Simulation summary

[MACE-MPA-0 (machine-learned potential)] α-cristobalite SiO2: relative energy E_rel (reference: C2221 structure) = -0.76 meV atom⁻¹